Task: estimate the optB88-vdW//rev-vdW-DF2 result for the reaction TiCp(NH)Cl* → Ti(HCl)CpN* on N/Ti-terminated TiN(100) (remark: this method puts whole depositions too far uphill).
Answer: reaction energy E_rxn, non-interacting separate adsorbates 6.48 eV

Task: estimate the PBEsol ΔSCF on HSE06 geometries result for a Ga atom (bonded to 3 N at 1.92 to 1.98 Å; 1.8 Å from the defect's centre; 0.8 Å into the GaN from the interface at the Ga face (0001) of GaN) at an N vacancy (charge 0; spin moment 1 μB; 1.4 Å into the GaN from the interface at the Ga face (0001) of GaN) in a stack of Si3N4 on the polar faces of GaN (remark: atoms' shifts narrowly missed their lab check; one small model of the interface; the mean of any spin-split line; includes a move of the unpaired electrons, which photoemission may not show).
Answer: Ga 2p chemical shift relative to the same atom in the absence of the defect 0.00 eV

Q: What does optB88-vdW//rev-vdW-DF2 give for SiH2I* → SiH2* + I* on the Si-terminated NiSi2(111) surface (remark: the same calculation in rev-vdW-DF2 missed its lab check; no saddle, as the path falls straight to the products)?
A: The maximum energy along the proposed reaction path, relative to the adsorbed reactant is 0.48 eV.

Task: estimate the r2SCAN+rVV10 result for free-standing 2H-WS2 monolayer with Pb at the W site (remark: the same atoms are lower as another defect; such values missed their lab check).
Answer: (0/+1) donor level above the valence band 0.16 eV, (0/+1) donor level below the conduction band 1.81 eV, ε(+1/0) vs. vacuum -5.79 eV, (-1/0) acceptor level above the valence band 1.07 eV, (-1/0) acceptor level below the conduction band 0.90 eV and ε(0/-1) vs. vacuum -4.88 eV

Q: What does optB88-vdW//rev-vdW-DF2 give for fluorine abstraction from adsorbed Al(CH3CH(CH2)CH3)2F by the aluminum/rhodium-terminated (110) face of RhAl to leave Al(CH3CH(CH2)CH3)2 and F on the surface (remark: this method puts whole depositions too far uphill)?
A: The reaction energy E_rxn, non-interacting separate adsorbates is 0.61 eV.

Q: What does r2SCAN-D4//ωB97X-D3(BJ) give for the ionizing electron–molecule collision e + W(PF3) → PF3 + W⁺ + 2e in the gas phase (remark: not checked against measurements; a ground state's spin is unsure)?
A: The thermochemical threshold Eth(0 K) is 9.00 eV.

Q: What does ωB97M-V/SMD//B3LYP-D4 give for the third transition state in the aqueous cleavage of the Si-C bond of Si(OH)3-C(SiH3)3 (a cluster model of SiC or SiCO) by HF2⁻ (3 further explicit waters, etchant at 1 mol/L, associative path; at this point: 3 H transfers)?
A: The intrinsic atomic orbital (IAO) charge on the Si center is 1.99 e and the IAO charge on the leaving C is -1.47 e.

Task: estimate the rev-vdW-DF2 result for CH3C(CH)CH* → CH3CCH* + CH* on Mo(110) (remark: this method missed its lab check).
Answer: activation energy from the adsorbed reactant 0.27 eV